Calculated properties

Compound & Symmetry & Functional & Calculated bandgap in the monolayer limit [eV] \\
\hline
CaNb2F12 & C2 & HSE & 7.84 \\